Relaxed structures from a DFT study of Ge substituting for Cu at the Σ5 (310)[001] symmetric tilt grain boundary in θ-CuAl2

They can include metastable forms and reference structures, such as a clean host or a free molecule. Learned potentials proposed many of the starting structures, and made any amorphous part.

A slab (Al112Cu55Ge), relaxed in r2SCAN with the first 28 atoms held:
168
Lattice="9.5995 0 0 -2.3999 9.4891 0 0 0 38.23" pbc="T T F"
Cu -1.171 4.779 16.171
Cu 1.175 4.779 16.171
Cu 3.628 4.779 16.171
Cu 5.974 4.779 16.171
Al 2.402 2.585 16.505
Al 7.201 2.585 16.505
Al 0.002 8.845 16.641
Al 4.801 8.845 16.641
Al 0.002 6.408 18.136
Al 4.801 6.408 18.136
Cu 1.198 1.093 18.152
Cu 3.605 1.093 18.152
Cu 5.998 1.093 18.152
Cu 8.405 1.093 18.152
Al 0.002 3.423 18.158
Al 4.801 3.423 18.158
Al 2.402 5.254 18.166
Al 7.201 5.254 18.166
Al 2.402 8.339 18.163
Al 7.201 8.339 18.163
Al 0.002 8.835 19.67
Al 4.801 8.835 19.67
Al 2.402 2.576 19.808
Al 7.201 2.576 19.808
Cu -1.171 4.767 20.154
Cu 1.176 4.767 20.154
Cu 3.628 4.767 20.154
Cu 5.975 4.767 20.154
Ge 2.433 2.861 5.858
Al 7.171 0.069 6.544
Al 2.36 0.359 6.508
Al 4.979 6.911 6.612
Al 0.081 7.003 6.615
Cu 6.054 4.725 6.837
Cu -1.131 4.775 6.838
Cu 1.238 4.763 6.786
Cu 3.659 4.799 6.789
Al 4.799 2.615 7.217
Al 2.284 8.784 7.155
Al 7.27 8.838 7.213
Al 0.101 2.567 7.263
Al 7.249 3.18 8.331
Al 2.412 6.381 8.323
Al 7.259 6.384 8.294
Cu 5.988 0.962 8.61
Cu 8.433 0.973 8.602
Al 2.433 3.26 8.594
Cu 3.528 0.984 8.678
Al 0.056 5.05 9.042
Al 4.799 5.054 9.036
Al 4.81 8.247 8.986
Al -0.015 8.301 9.004
Al 0.016 2.533 10.158
Al 4.78 2.57 10.19
Al 7.209 8.934 10.222
Al 2.402 8.932 10.288
Cu 6.025 6.672 10.541
Cu -1.191 6.683 10.556
Cu 1.207 6.698 10.576
Cu 3.616 6.713 10.566
Al 7.221 4.412 10.735
Al 7.203 1.235 10.846
Al 2.38 1.233 10.859
Al 2.42 4.518 10.89
Al 0.012 8.325 12.107
Al 4.813 8.343 12.098
Al -0.012 5.11 12.162
Al 4.834 5.132 12.161
Cu 1.198 2.869 12.404
Cu 3.6 2.885 12.426
Cu 6.003 2.879 12.405
Cu 8.394 2.871 12.403
Al -0.005 0.625 12.664
Al 4.795 0.638 12.689
Al 2.418 6.974 12.793
Al 7.206 6.981 12.778
Al 7.201 4.536 13.938
Al 2.395 4.537 13.953
Al 2.392 1.343 14.06
Al 7.201 1.351 14.072
Cu -1.196 8.602 14.357
Cu 1.201 8.6 14.374
Cu 3.605 8.607 14.367
Cu 5.997 8.602 14.368
Al 0.003 6.341 14.546
Al -0.002 3.156 14.626
Al 4.801 3.155 14.633
Al 4.802 6.349 14.553
Al -0.002 0.768 15.908
Al 4.799 0.769 15.912
Al 2.404 6.984 15.894
Al 7.204 6.987 15.891
Al 0 0.749 20.406
Al 4.801 0.749 20.408
Al 2.401 6.972 20.433
Al 7.201 6.971 20.434
Al 0.006 3.139 21.676
Al 4.804 3.14 21.677
Al 0.002 6.32 21.791
Al 4.802 6.321 21.791
Cu -1.194 8.581 21.953
Cu 1.199 8.581 21.956
Cu 3.606 8.58 21.955
Cu 5.999 8.581 21.957
Al 2.404 1.328 22.243
Al 7.202 1.326 22.244
Al 2.4 4.531 22.381
Al 7.202 4.532 22.381
Al 0.005 0.617 23.63
Al 4.804 0.618 23.628
Al 2.408 6.955 23.565
Al 7.208 6.955 23.565
Cu 1.206 2.86 23.893
Cu 3.603 2.864 23.892
Cu 6.007 2.861 23.893
Cu 8.403 2.863 23.892
Al 0.006 5.108 24.183
Al 4.805 5.108 24.183
Al 0.004 8.298 24.216
Al 4.803 8.299 24.218
Al 2.409 1.22 25.433
Al 7.209 1.22 25.433
Al 2.406 4.426 25.534
Al 7.207 4.425 25.535
Cu -1.19 6.676 25.812
Cu 1.208 6.676 25.808
Cu 3.61 6.676 25.814
Cu 6.007 6.675 25.808
Al 2.409 8.916 26.048
Al 0.008 2.604 26.123
Al 4.808 2.603 26.122
Al 7.208 8.915 26.051
Al 0.011 5.015 27.339
Al 4.811 5.013 27.338
Al 4.813 8.231 27.45
Al 0.013 8.23 27.45
Cu 1.215 0.978 27.671
Cu 3.607 0.979 27.669
Cu 6.014 0.979 27.671
Cu 8.406 0.979 27.669
Al 2.406 3.213 27.942
Al 7.206 3.213 27.943
Al 2.406 6.378 28.047
Al 7.207 6.378 28.046
Al 0.007 2.528 29.245
Al 4.807 2.528 29.245
Al 2.413 8.838 29.191
Al 7.212 8.838 29.19
Cu -1.187 4.75 29.588
Cu 1.204 4.749 29.588
Cu 3.612 4.749 29.587
Cu 6.003 4.75 29.586
Al 2.41 0.632 29.931
Al 7.21 0.633 29.931
Al 0.007 6.984 29.864
Al 4.806 6.984 29.864
Al 2.407 6.388 31.03
Al 7.206 6.388 31.029
Al 2.412 3.053 31.088
Al 7.211 3.053 31.088
Cu -1.202 8.522 31.419
Cu 1.218 8.521 31.419
Cu 3.597 8.522 31.419
Cu 6.018 8.521 31.419
Al 0.005 1.2 31.63
Al 4.804 1.2 31.629
Al 0.013 3.915 31.702
Al 4.813 3.917 31.703
